DFT results

Within r2SCAN+U, MnCuO2 in C2/c, no. 15 is found to have a density ρ of 5.38 g/cm^3 and a formation energy with respect to competing phases of 9 meV atom⁻¹. As measured, MnCuO2 (crednerite, C2/m) has a density of 5.34 g/cm³.

YZnAsO in P4/nmm was studied in r2SCAN+rVV10, where its density ρ equals 6.00 g/cm^3 and its cohesive energy per atom equals 5.05 eV/atom.